DFT results

crystal; symmetry; measured; theory; remark; result
FrLuMnSe3; Cmcm; -; r²SCAN; -; mean spins with what they induce (Mn) 4.89 μB
V2In; I4/mmm; -; r²SCAN; -; mean interband ε2 from 800 to 2500 nm 13
GdP; Fm-3m; -; r²SCAN; -; net magnetic moment 0.00 μB per atom
RhGa2Al6; P-62m; -; r²SCAN; metallic, and in good metals electrons carry most of the heat; "bulk over shear modulus 1.94; longitudinal sound speed 5.79 km/s; transverse sound speed 3.20 km/s; mean sound speed 3.57 km/s; Debye temperature 420 K; minimum lattice thermal conductivity 1.1 W/(m K)"
YNi2GaSi; P4/nmm; -; r²SCAN; -; "nearest neighbours (Ni–Si) 2.25 Å; nearest neighbours (Ni–Ga) 2.42 Å; nearest neighbours (Y–Ni) 3.01 Å"
NaCrSnF6; P-31c; -; r²SCAN+U; -; "nearest neighbours (Cr–F) 1.92 Å; nearest neighbours (Na–F) 2.26 Å; nearest neighbours (Sn–F) 2.41 Å"
ScMo5; C2/m; -; r²SCAN; -; "width of hyperbolic range 0.00 eV; mean interband ε2 from 800 to 2500 nm 52"
Sr2MnGe2O7; P-421m; -; r²SCAN+U; -; "gap slope with pressure 1.0 meV/GPa; calculated gap slope with log volume -0.08 eV; calculated least direct gap slope with log volume -0.01 eV; log moment slope with log volume 0.01; hydrostatic bulk modulus 80.4 GPa"
La2ScGaO6; P2_1/c; -; r²SCAN; -; "quadrupole coupling size (Sc) 2.78 MHz; highest NQR line (Sc) 0.571 MHz; field gradient Vzz (Ga) -0.75 ×10²¹ V/m²; field gradient's asymmetry (Ga) 0.39; quadrupole coupling size (Ga) 3.11 MHz; highest NQR line (Ga) 1.59 MHz"
SrSeO4; Cmce; SrSeO4 (P21/c): formation enthalpy -1143 kJ/mol (298 K); r²SCAN; -; formation energy -1.83 eV per atom
CuMn2V3(PO4)6; P1; -; r²SCAN+U shifted to the HSE06 gap; -; "refractive index at 589 nm (at 15° from c) 1.94; refractive index at 589 nm (at 17° from b) 1.96; refractive index at 589 nm (nearly perpendicular to the bc plane) 2.04"
Sr2Mg2Ag; C2/c; -; r²SCAN; -; "elastic constant (C44) 14.5 GPa; elastic constant (C55) 16.3 GPa; elastic constant (C66) 10.1 GPa; elastic constant (C15) -7.7 GPa; elastic constant (C25) 2.1 GPa; elastic constant (C35) 0.7 GPa"
Sn3SeS3; P21/m; -; r²SCAN+rVV10; -; elastic constant (C46) 4.1 GPa
YBi2PuO8; C2/m; -; r²SCAN; -; sizes of spin moments (with spin-orbit coupling, Pu) 0.95 μB
Mg2Ni3Ir; R-3m; -; r²SCAN; -; "field gradient Vzz (Mg) 0.79 ×10²¹ V/m²; field gradient's asymmetry (Mg) 0.00; quadrupole coupling size (Mg) 3.81 MHz; highest NQR line (Mg) 1.14 MHz; field gradient Vzz (Ni) 1.52 ×10²¹ V/m²; field gradient's asymmetry (Ni) 0.84"
CrMnRu2; Amm2; -; r²SCAN; -; "plasma frequency 3.47 eV; rms Fermi velocity 3.02 ×10⁵ m/s; resistivity times mean free path 13.3 ×10⁻¹⁶ Ω m²; lowest plasma frequency 2.11 eV; highest plasma frequency 4.00 eV; resistivity times mean free path along best axis 9.94 ×10⁻¹⁶ Ω m²"
YPt6In; P4/mmm; -; r²SCAN; -; volume 16.7 Å³ per atom
Ca2BiSbO6; R-3; -; r²SCAN + spin-orbit coupling; -; "valence spin splitting 0.00 meV; valence spin splitting coefficient α 0.00 eV Å; conduction spin splitting 0.00 meV; conduction spin splitting coefficient α 0.00 eV Å"
Li3Sc2PuSe6; C2/m; -; HSE; -; calculated least direct gap 2.14 eV
Na2GaCrF8; Cmmm; -; HSE; -; calculated least direct gap 5.26 eV
Ba3Fe2RhO9; P6_3mc; -; r²SCAN+U; -; site moments (Rh) 1.17 μB
C16H24CoN2O14S2; P-1; -; r²SCAN+rVV10; -; mean electron effective mass 5.50 electron masses
Gd5O4(SeO3)2Cl3; C2/m; -; r²SCAN; -; volume 16.7 Å³ per atom
TiPtAl; P-62m; -; r²SCAN; -; "field gradient Vzz (Ti) 1.41 ×10²¹ V/m²; field gradient's asymmetry (Ti) 0.47; quadrupole coupling size (Ti) 8.43 MHz; highest NQR line (Ti) 1.77 MHz; field gradient Vzz (Al) 1.38 ×10²¹ V/m²; field gradient's asymmetry (Al) 0.03"
HfNb2Mn; Immm; -; r²SCAN; -; "elastic constant (C44) 88.5 GPa; elastic constant (C55) 57.7 GPa; elastic constant (C66) 36.8 GPa"
La3MgAlSe7; P6_3; -; r²SCAN+rVV10; -; distance to the next valence band 0.00 eV
TmCo6Ge6; P6/mmm; -; r²SCAN; -; "nearest neighbours (Ge–Ge) 2.41 Å; nearest neighbours (Co–Ge) 2.42 Å; nearest neighbours (Tm–Ge) 2.67 Å"
ScNiZn2; F-43m; -; r²SCAN; -; "nearest neighbours (Ni–Zn) 2.66 Å; nearest neighbours (Sc–Ni) 2.66 Å; nearest neighbours (Sc–Zn) 2.66 Å"
BaAgScSe3; Cmcm; -; r²SCAN+rVV10; -; "energy above hull 27 meV/atom; cohesive energy 4.62 eV/atom; density 5.81 g/cm³"
Zr2SnSb2; P4/mbm; -; r²SCAN; -; "plasma frequency 3.00 eV; rms Fermi velocity 4.00 ×10⁵ m/s; resistivity times mean free path 24.8 ×10⁻¹⁶ Ω m²; lowest plasma frequency 2.66 eV; highest plasma frequency 3.57 eV; resistivity times mean free path along best axis 21.0 ×10⁻¹⁶ Ω m²"
HfZr2Ni3PdAs4; Pm; -; r²SCAN; -; "mean Bader basin volume (Hf) 13.6 Å³; mean Bader basin volume (Zr) 13.7 Å³; mean Bader basin volume (Ni) 13.0 Å³; mean Bader basin volume (Pd) 18.0 Å³; mean Bader basin volume (As) 20.8 Å³"
V4W3Al; Pmmm; -; r²SCAN; -; "mean Bader charge (V) 0.66 e; mean Bader charge (W) -0.95 e; mean Bader charge (Al) 0.20 e"